Within r2SCAN, trigonal Tl₃HoAs₂O₆ (P3̄m1, trigonal) is found to have a size of the O NMR quadrupolar coupling C_Q of 5.35 MHz and a highest O NQR frequency of 1.60 MHz. SrMgIn2Ga2 (P-3m1) was studied in r2SCAN, where its size of the Mg NMR quadrupolar coupling C_Q equals 0.386 MHz, its highest Mg NQR frequency equals 0.116 MHz, its electric field gradient V_zz at In equals 6.62 ×10²¹ V/m², its asymmetry parameter η of the In EFG tensor equals 0.00, its size of the In NMR quadrupolar coupling C_Q equals 124 MHz and its highest In NQR frequency equals 20.6 MHz. monoclinic BaPt₂In₂ (C2/c, monoclinic) was studied in r2SCAN, where its size of the In NMR quadrupolar coupling C_Q equals 373 MHz and its highest In NQR frequency equals 59.1 MHz. Within r2SCAN, Ca2MgZn (P4/mmm) is found to have a size of the Mg NMR quadrupolar coupling C_Q of 2.21 MHz, a highest Mg NQR frequency of 0.664 MHz, an electric field gradient V_zz at Zn of 1.27 ×10²¹ V/m², an asymmetry parameter η of the Zn EFG tensor of 0.00, a size of the Zn NMR quadrupolar coupling C_Q of 3.76 MHz and a highest Zn NQR frequency of 1.13 MHz. Within r²SCAN+rVV10, C22H28N2NiO10 (P-1) is found to have a size of the Ni NMR quadrupolar coupling C_Q of 11.3 MHz and a highest Ni NQR frequency of 5.69 MHz. HfFe6Ge6-type LuV₆Sn₆ was studied in r2SCAN, where its size of the V NMR quadrupolar coupling C_Q equals 7.72 MHz and its highest V NQR frequency equals 1.50 MHz. hexagonal LaNiAl₉ (P6₃/mmc, hexagonal) was studied in r2SCAN, where its size of the Ni NMR quadrupolar coupling C_Q equals 1.11 MHz and its highest Ni NQR frequency equals 0.556 MHz. Within r2SCAN, tetragonal TiNi₂Ga₅ (I4/mmm, tetragonal) is found to have a size of the Ni NMR quadrupolar coupling C_Q of 2.25 MHz and a highest Ni NQR frequency of 1.12 MHz. tetragonal SrEuTl₂ (P4/mmm, tetragonal) was studied in r2SCAN, where its size of the Eu NMR quadrupolar coupling C_Q equals 52.6 MHz, its highest Eu NQR frequency equals 15.7 MHz, its electric field gradient V_zz at Tl equals -0.75 ×10²¹ V/m² and its asymmetry parameter η of the Tl EFG tensor equals 0.64. Within r2SCAN, tetragonal HfNb₂In (P4/mmm, tetragonal) is found to have a size of the Nb NMR quadrupolar coupling C_Q of 30.8 MHz, a highest Nb NQR frequency of 5.10 MHz, an electric field gradient V_zz at In of -2.45 ×10²¹ V/m², an asymmetry parameter η of the In EFG tensor of 0.00, a size of the In NMR quadrupolar coupling C_Q of 45.7 MHz and a highest In NQR frequency of 7.61 MHz. tetragonal Ni₅AlSb (P4/mmm, tetragonal) was studied in r2SCAN, where its size of the Sb NMR quadrupolar coupling C_Q equals 90.9 MHz and its highest Sb NQR frequency equals 27.3 MHz. CaCu4As2 (R-3m) was studied in r2SCAN, where its size of the As NMR quadrupolar coupling C_Q equals 9.87 MHz and its highest As NQR frequency equals 4.93 MHz. Within r2SCAN, triclinic Au₅Ga₂Bi₂ (P1̄, triclinic) is found to have a size of the Bi NMR quadrupolar coupling C_Q of 227 MHz and a highest Bi NQR frequency of 37.4 MHz. GaCl2F (Pnna) was studied in r²SCAN+rVV10, where its size of the Cl NMR quadrupolar coupling C_Q equals 43.1 MHz, its highest Cl NQR frequency equals 21.5 MHz, its electric field gradient V_zz at F equals 13.6 ×10²¹ V/m² and its asymmetry parameter η of the F EFG tensor equals 0.37. Gd2Sc2Si2C (I4/mmm) was studied in r2SCAN, where its size of the Sc NMR quadrupolar coupling C_Q equals 60.7 MHz, its highest Sc NQR frequency equals 13.0 MHz, its electric field gradient V_zz at Si equals -0.77 ×10²¹ V/m², its asymmetry parameter η of the Si EFG tensor equals 0.12, its electric field gradient V_zz at C equals 0.86 ×10²¹ V/m² and its asymmetry parameter η of the C EFG tensor equals 0.00. Within r2SCAN, monoclinic Ni₂Pt₅Cu₂ (C2/m, monoclinic) is found to have a size of the Cu NMR quadrupolar coupling C_Q of 5.78 MHz and a highest Cu NQR frequency of 2.99 MHz. Within r²SCAN+rVV10, rhombohedral bismuth antimonide (BiSb) (R3m, rhombohedral) is found to have a size of the Sb NMR quadrupolar coupling C_Q of 77.6 MHz and a highest Sb NQR frequency of 23.3 MHz. trigonal K₃BiAs₆Se₁₂ (P3̄, trigonal) was studied in r²SCAN+rVV10, where its size of the As NMR quadrupolar coupling C_Q equals 122 MHz and its highest As NQR frequency equals 61.2 MHz. tetragonal LaMgPH₂ (P4mm, tetragonal) was studied in r2SCAN, where its size of the Mg NMR quadrupolar coupling C_Q equals 5.85 MHz, its highest Mg NQR frequency equals 1.76 MHz, its electric field gradient V_zz at P equals 2.84 ×10²¹ V/m², its asymmetry parameter η of the P EFG tensor equals 0.00, its electric field gradient V_zz at H equals 0.32 ×10²¹ V/m² and its asymmetry parameter η of the H EFG tensor equals 0.39. Within r2SCAN, monoclinic KAlP₄O₁₂ (C2/m, monoclinic) is found to have a size of the Al NMR quadrupolar coupling C_Q of 3.54 MHz and a highest Al NQR frequency of 1.01 MHz. monoclinic Cs₂Sr₂PuO₆ (C2/m, monoclinic) was studied in r²SCAN+U, where its size of the Sr NMR quadrupolar coupling C_Q equals 68.0 MHz and its highest Sr NQR frequency equals 11.3 MHz. Within r2SCAN, tetragonal La₂Pt₄Sn₃Sb (P4̄m2, tetragonal) is found to have a size of the Sb NMR quadrupolar coupling C_Q of 164 MHz and a highest Sb NQR frequency of 49.1 MHz. monoclinic TlPbO₂Br (P2₁/m, monoclinic) was studied in r²SCAN+rVV10, where its size of the Br NMR quadrupolar coupling C_Q equals 257 MHz and its highest Br NQR frequency equals 129 MHz. Within r2SCAN, monoclinic Mg₂Pd₂Ga₃ (C2/m, monoclinic) is found to have a size of the Pd NMR quadrupolar coupling C_Q of 98.1 MHz and a highest Pd NQR frequency of 26.3 MHz.